Formula & Space group & System & Functional & Remark & Result \\
\hline
Ti$_2$CoSe$_4$ & - & (110) surface slab, about 10 Å thick, with sulfur in place of the outermost selenium & PBEsol+DMFT & - & largest lasting moment of a d shell in the paramagnet 1.256 μB; largest instantaneous moment of a d shell 1.679 μB \\
V$_2$TiN & P4/nmm, No. 129 & - & r2SCAN+rVV10 & - & density of states within about 0.4 eV of the Fermi level 0.758 states/eV per atom \\
TaNbP2 & C2 & Ti substituting for Ta (site 2 of 2), 11.1% Ti & HSE06 & - & calculated gap between filled and empty levels 0.000 eV \\
ScPd4Au & Cmmm & - & r2SCAN & - & lattice constant a 4.053 Å; lattice constant b 11.60 Å; lattice constant c 4.067 Å; density 11.59 g/cm³; mean distance to the nearest neighbour 2.784 Å; shortest distance between two atoms 2.779 Å \\
MnCr$_2$ & P$\bar{3}$m1, No. 164 & (0001) surface, slab thickness = 12.2 Å & PBEsol & doubtful & surface energy 3.6 J/m2 \\
Mn$_2$RaO$_3$ & C2/m, No. 12 & - & r2SCAN & - & lattice constant a 5.694 Å; lattice constant b 10.86 Å; lattice constant c 3.681 Å \\
KN$_3$ & R$\bar{3}$m, No. 166 & (11$\bar{2}$0) surface, slab thickness = 10.3 Å & LAK & - & electron affinity 0.9 eV \\
Ir$_4$CrV$_3$Ti$_8$ & Pm$\bar{3}$m, No. 221 & - & MACE-MPA-0 (machine-learned potential) & - & shear modulus (Hill average) 86.42 GPa; Young's modulus (Hill average) 222.5 GPa; highest zone-centre vibration of the computed cell 219.8 cm⁻¹; energy of mixing from Ti2CrIr and Ti2VIr in the Fm-3m structure -0.321 meV/atom; Poisson's ratio (Hill average) 0.287; longitudinal speed of sound in a polycrystal 5.468 km/s \\
Te$_2$PtS$_6$ & C2/m, No. 12 & - & r2SCAN+D3(BJ) & - & volume 24 Å³/atom \\
V7Pt & I4/mmm & W substituting for V (next to 4 Pt and 10 V), 1 in 28 & PBEsol & - & density of states within about 0.4 eV of the Fermi level 0.865 states/eV per atom \\
Al$_2$Ir & Cmcm, No. 63 & (001) surface, slab thickness = 17.8 Å & r2SCAN & - & density of states within about 0.2 eV of the Fermi level 0.260 states/eV per atom \\
HfYGe & P4/nmm, No. 129 & Zr atom occupying a Hf lattice site, 1 out of 8 & mBEEF & doubtful: it includes the strain energy of another functional's geometry & substitution energy -0.2 eV \\
ordered Cd$_{0.125}$Hg$_{0.75}$Zn$_{0.125}$Se & P$\bar{4}$2m, No. 111 & neutral antisite Se on the Hg sublattice (site 3 of 3), 32-atom supercell & r2SCAN & - & mean outward shift of the defect site's first shell of neighbours 0.006 Å; largest shift of a host atom 0.394 Å \\
Pt$_4$IrSc$_5$ & P4/mmm, No. 123 & neutral Ir monovacancy, supercell size: 40 atoms, reference: pure elements & r2SCAN & - & formation energy 2.0 eV \\
Na2TcI6 & R-3 & - & r2SCAN+rVV10 & - & density of states within about 0.2 eV of the Fermi level 1.204 states/eV per atom \\
AlB2-type YB$_2$ & - & (10$\bar{1}$1) surface, slab thickness = 11.4 Å & SG4 & - & density of states within about 0.2 eV of the Fermi level 0.377 states/eV per atom \\
RhSrO$_6$At & P312, No. 149 & (11$\bar{2}$0) surface, slab thickness = 5.4 Å & HSE06 & - & ionization potential 6.4 eV \\
AlIn$_2$Sb$_3$ & Pmmn, No. 59 & neutral interstitial Al, 24-atom supercell & PBEsol & - & density of states within about 0.4 eV of the Fermi level 0.376 states/eV per atom \\
Rb2KMnF6 & I4/m & - & r2SCAN & - & largest spin moment on one atom 3.433 μB \\
Sr4Zn3Ga & Pmm2 & neutral Zn vacancy (site 1 of 3), 32-atom cell, from the pure elements & PBEsol & - & formation energy 0.7 eV \\
ordered PbS$_{0.4}$Se$_{0.2}$Te$_{0.4}$ & C2/m, No. 12 & - & r2SCAN & - & hole mass (harmonic mean over directions) 0.162 m_e \\
pseudo-hollandite Cr$_5$TlS$_8$ & - & neutral Cr monovacancy (site 1 of 3), 28-atom supercell & OFR2 & not the ground state & net spin moment of the cell 24 μB; largest spin moment on one atom 2.926 μB \\
α-Ta$_2$C & - & Zr atom occupying a Ta lattice site, 1 out of 18 & SCAN+rVV10 & doubtful: it includes the strain energy of another functional's geometry & substitution energy 0.1 eV \\
RhZrMg & P4/nmm, No. 129 & - & HSE06 & - & density of states within about 0.2 eV of the Fermi level 0.371 states/eV per atom \\